1. self-supported h-BN sheet one atomic layer thick, one impact of a neutral 25 eV Ne atom, normally incident, impact parameters 0.71 Å (B, at the top) and 0.73 Å (N, at the top), 0 K, depth zero at the highest host atom, positive inward, negative outward: r2SCAN molecular dynamics (remark: one trajectory, not a mean) potential energy gained by the system at time 94 fs 12.31 eV, potential energy gained by the system at time 174.8 fs 10.51 eV
2. the gas-phase protolysis SiHCl3 + PH3 → PH2SiCl3 + H2: transition-state theory with Eckart tunneling on r2SCAN-D4//ωB97X-D3(BJ) (remark: the same calculation in ωB97M-V missed its lab check on rates) log10 rate constant (cm3 molecule-1 s-1, 100 °C, high-P limit) -41.6, log10 rate constant (cm3 molecule-1 s-1, 200 °C, high-P limit) -35.9, log10 rate constant (cm3 molecule-1 s-1, 300 °C, high-P limit) -32.0, log10 rate constant (cm3 molecule-1 s-1, 400 °C, high-P limit) -29.2
3. monoclinic ZrO2 (space group P21/c), Ge on Zr's site next to a vacancy of O, charge -1, spin 1/2, on the O site with 3 Zr at a mean 2.09 Å, about C1 symmetry, nucleus: Ge with 2 O at 1.88 to 1.93 Å, part of the defect and with the most spin: HSE06 (remark: the isotropic part lacks core polarization) principal HFCC A(⁷³Ge), smallest in magnitude -229 MHz, intermediate-magnitude principal value of the ⁷³Ge hyperfine tensor -232 MHz, germanium-73 hyperfine interaction along the principal axis of strongest coupling -300 MHz
4. 4H-SiC, complex formed by a Ge dopant on a Si site and a vanadium dopant on a Si site, 4H polytype, charge 0, spin 1/2, on the hexagonal site of Si and the quasi-cubic site of Si, about Cs symmetry, nucleus: Ge with 4 C at 1.95 to 1.97 Å, part of the defect, 3.14 Å from the atom with the most spin: PBEsol on HSE06 geometries (remark: the isotropic part lacks core polarization) ⁷³Ge Fermi contact hyperfine interaction -0.47 MHz, ⁷³Ge axial hyperfine parameter b (defined by A∥ = a + 2b) 0.19 MHz
5. NH2/NH-terminated β-Si3N4(10-10) (4.5 NH2 nm⁻², 4.5 NH nm⁻²), band of the antisymmetric deformation of CH3 bonded to N (12 modes per cell) at the reacting site after the step N-H* + Hf(NMe2)4 → N-Hf(NMe2)3* + HNMe2, cell covering 1.3 square nanometres: r2SCAN+rVV10 (remark: such values missed their lab check in r2SCAN+rVV10; the product may have lower forms) intensity-weighted mean harmonic frequency 1480 1/cm, harmonic frequency ω of the deuterated analog (D for H) 1065 1/cm
6. monoclinic HfO2 (space group P21/c), S on O's site next to W on Hf's site, charge -1, spin 3/2, on the O site with 3 Hf at a mean 2.08 Å, about C1 symmetry, nucleus: Hf with 7 O at 2.05 to 2.31 Å, 3.13 Å from the atom with the most spin: DD-PBE0 on HSE06 geometries (remark: hardly checked against measurements for such a metal; the isotropic part lacks core polarization) isotropic hyperfine coupling constant of ¹⁷⁷Hf 6.09 MHz, ¹⁷⁷Hf dipolar HFC A_dip (A∥ = A_iso + 2A_dip) -0.13 MHz
7. hydroxylated α-Al2O3(0001) surface with 15.3 bridging OH groups per nm², C atom (in a molecule with no bond to the surface; bonded to 3 H and Si; one of 3 alike) of intact adsorbed trimethyl(pyrrolidino)silane, coverage 0.73 × 10¹⁴ cm⁻²: HSE06 ΔSCF on r2SCAN+rVV10 geometries (remark: not checked against measurements) core-level C 1s binding-energy shift (relative to C bonded to 3 H and Si in gaseous SiMe3(NC4H8)) -0.79 eV
8. diamond:Te (Fd-3m host, 1.56% Te occupancy of the C sites, 2.8×10²¹ dopants per cm³), periodic array of neutral dopants, at the undoped r2SCAN lattice, lowest competing form, site symmetry 3m: r2SCAN (remark: not checked against measurements) energy relative to the preferred configuration with 3m site symmetry 0.19 eV, average Te nearest-neighbor distance 1.931 Å, d_min(Te–NN) 1.902 Å, largest distance from Te to a nearest neighbor 2.020 Å, Te off-center displacement 0.13 Å
9. Si(100)-(2×1), with one OH and one H on each dimer, and every OH on the same side of the row, reaction O-H* + Ti(NMe2)4 → O-Ti(NMe2)3* + HNMe2 (first ligand exchange), 1.18 nm² cell: r2SCAN+rVV10 change in outward dipole moment per cell from the initial surface to the transition state 0.33 e Å, net charge on the reacting O atom from Hirshfeld population analysis of the transition state -0.30 e, net charge on the reacting H atom from Hirshfeld population analysis of the transition state 0.07 e, net charge on the reacting Ti atom from Hirshfeld population analysis of the transition state 0.86 e, net charge on the reacting N atom from Hirshfeld population analysis of the transition state -0.22 e, Δμz per cell (z outward, surface after the step minus surface before, any gaseous product removed) 0.38 e Å
10. Si3H8* → SiH3SiH2SiH2* + H*, Co/Si-terminated CoSi(100), 1.3 iPr-amd nm⁻² precoverage, 1.56 nm² cell, iPr-amd: N,N'-diisopropylacetamidinate: rev-vdW-DF2 (remark: this method missed its lab check on clean surfaces' barriers; no saddle, as the path falls straight to the products) proposed-path peak energy vs. separately adsorbed products 0.19 eV, E_max of the proposed path vs. gas-phase reactant -2.96 eV
11. unpassivated clean GaAs(110) surface, reaction Ga(CH3)3(g) → Ga(CH3)2* + CH3* (dissociative adsorption; Ga(CH3)2 goes to the N atom and CH3 to the Ga atom) at two bonded surface atoms (bare Ga and bare N), cell cross-section 1.35 nm² parallel to the surface: rev-vdW-DF2//r2SCAN+rVV10 (remark: not checked against measurements) energy of the product relative to the separated reactants -1.55 eV
12. Mo(CO)6 adsorbed on Mo(321) with an H precoverage of 10.8 nm⁻², 1.67 nm² of surface per periodic cell: rev-vdW-DF2 (remark: this method missed its lab check on clean surfaces; it may split as it lands) binding energy to the surface (negative if bound) -3.67 eV
13. Nb, substitutional Be impurity (Be_Nb): PBEsol (remark: this method missed its lab check) trace of the relaxation volume tensor -7.1 Å3
14. monoclinic P21/c HfO2 (001) film sandwiched between short-circuited Pt(110) electrodes, 8 cation planes, film clamped to the polar phase's lattice, twofold axis a along the polar phase's long axis, fcc Pt strained to the film, abrupt single-domain model: RPBE on r2SCAN+rVV10 geometries (remark: not checked against measurements; the electrode is strained by up to 6.2%; an electrode reconstructed; an electrode reconstructed in the reference capacitor) energy measured from that of the same MIM capacitor with a polar film -97 meV per formula unit, part of the energy relative to the polar capacitor that comes from the two interfaces and the field -0.20 J/m2
15. wurtzite AlN with Mg on 8.33% of the cation sites and Ti on 8.33% of the cation sites, (0001) film at -1% biaxial strain, one quasi-random Al40Mg4Ti4N48 cell, uniform polarization reversal through the layered hexagonal structure: r2SCAN (remark: the same calculation in r2SCAN+rVV10 missed its lab check; real films switch at far lower fields) homogeneous-switching coercive field from the path's steepest slope, forward 35.2 MV/cm, intrinsic coercive field for backward switching, from the steepest slope of the energy path 33.9 MV/cm
16. amorphous In-Ga-Zn oxide (In:Ga:Zn = 2:1:3), Zn atom (bonded to 4 O at 1.92 to 2.05 Å), defect-free, quenched sample 3: LAK on r2SCAN geometries (remark: such values missed their lab check; a learned potential made the glass; the sign means little, as η is near 1) ⁶⁷Zn quadrupolar coupling constant C_Q -18.1 MHz
17. amorphous GeSe2, one N2 molecule, at one cell's lowest site, centred 3.61 Å from the nearest atom of the undisturbed glass, closest contact N to Se 3.53 Å: r2SCAN on r2SCAN+rVV10 geometries (remark: not checked against measurements; a learned potential made the glass) solution energy E_sol (gas-phase reference, negative = bound) -0.02 eV
18. amorphous Ni36Al24O40, melt-quenched, begun with parallel moments, atoms at rest, two spin channels in parallel: r2SCAN + Kubo-Greenwood on PBEsol geometries (remark: the same calculation in PBEsol missed its lab check on glasses; the cells have too few levels near the Fermi level for a sure extrapolation; spin mixing could raise it; the true value may be far higher, owing to localization; its elements have begun to separate, so it may depend on the cell's size; one sample has a void; this functional tends to overestimate metals' moments; a learned potential made the glass) ρ0 705 micro-ohm cm
19. CH3(ads) on RuAl(110) with Al/Ru termination: detailed balance with unit sticking on rev-vdW-DF2 (remark: this method missed its lab check on binding energies) log10 of the thermal desorption rate constant k_des in s⁻¹ at 200 °C -6.2, log10 of the thermal desorption rate constant k_des in s⁻¹ at 300 °C -2.2, log10 of the thermal desorption rate constant k_des in s⁻¹ at 400 °C 0.5
20. a shorted capacitor of polar (Pca21) Hf0.5Zr0.5O2 (111) between Rh(111) electrodes, 6 cation planes thick, ordered alloy, fcc Rh strained to fit the film, abrupt single-domain model, polarization counted from cubic fluorite, with 1/2 N added for each outermost cation at its top interface, polarized toward the top interface: LDA on r2SCAN+rVV10 geometries (remark: not checked against measurements) internal electric field along the film normal (positive along the polarization) 1.5 MV/cm
21. the aqueous cleavage of the Si-O bond of Si(OH)3-OSi(OH)3 (a cluster model of SiO2) by HF, 1 further explicit water, etchant at 1 mol/L, associative path: PBE0-D3(BJ)/SMD//B3LYP-D4 (remark: this method missed its lab check) Δ‡G at 25 °C (greatest increase from the reactants or any preceding local minimum) 67.9 kJ mol⁻¹, log₁₀(k_TST/s⁻¹) per bond (25 °C, [etchant] = 1 M) 0.9
22. Al(CH3CH(CH2)CH3)2Br adsorbed on Al-terminated D0₂₃-ZrAl3(110): detailed balance with unit sticking on rev-vdW-DF2 (remark: this method missed its lab check on binding energies; some starts fell apart, so it may be short-lived) log10 of the thermal desorption rate constant k_des in s⁻¹ at 200 °C 1.0, log10 of the thermal desorption rate constant k_des in s⁻¹ at 300 °C 4.1, log10 of the thermal desorption rate constant k_des in s⁻¹ at 400 °C 6.3
23. amorphous phase of In-Ga-Zn-O with 3:1:2 cation stoichiometry, O atom (of a hydroxyl; neighbours In at 2.25 Å (which has 5 O), In at 2.27 Å (5 O), In at 2.51 Å (7 O); H at 0.979 Å; 0.98 Å from the defect) at interstitial H (charge +1; as a hydroxyl; nearest metals Zn at 2.5 Å, In at 2.5 Å, In at 2.8 Å, In at 2.9 Å and Ga at 2.9 Å): r2SCAN (remark: not checked against measurements; a learned potential made the glass; without the cell's charged background, about 0.2 eV higher per unit of positive charge; with the core hole its sign may differ) initial-state oxygen 1s core-electron binding energy minus its mean value in the film without defects 0.95 eV, initial-state chemical shift of the O 1s XPS binding energy from the same atom's defect-free value 1.15 eV
24. slab of Si0.5Ge0.5(100)-(2×1) with one Cl at each end of every surface dimer, one impact of a neutral 15 eV Ar atom, θ = 0°, impact point 0.1 Å from the topmost atom, Cl, trajectory 0.10 Å from Cl sitting 2.0 Å above the top and 0.75 Å from top-level Ge, T = 0 K: r2SCAN molecular dynamics (remark: one trajectory, not a mean) residual kinetic energy of the retained atoms when the run ends at 540 fs 4.27 eV, increase in potential energy at the end of the 540 fs run 6.44 eV, accumulated damping loss E_damp to the surrounding solid at the last time step (t = 540 fs) 3.21 eV